Calculated properties

According to transition-state theory on rev-vdW-DF2//r2SCAN+rVV10 (no better than guessing on published processes), the initial uptake of HfI4 after the inhibitor (dimethylamino)trimethylsilane (100 Pa; a full layer wherever it stays) on pair of bare Ru(0001) and, as its reference, amorphous HfO2 with 6.7 OH/nm² (p_precursor = 10 Pa) (remark: this method missed its lab check on sticking probabilities; first steps on ideal surfaces, not a film's selectivity; one patch of a glass that a learned potential made; this approach missed its lab check on selectivity; uptake on HfO2 is rough; uptake on Ru(0001) is rough) has a log10 of the uptake rate ratio of Ru(0001) to HfO2 at 150 °C of 7.3 and a log10 of the uptake rate ratio of Ru(0001) to HfO2 at 250 °C of 6.2.